Simulation summary

HSE06 predicts that the point defect Ge_As^{×} in Fr2GeAs2 (C2/c) (30-atom supercell, referenced to the pure elements) (remark: doubtful: it includes the strain energy of another functional's geometry) has a formation enthalpy of 1.35 eV.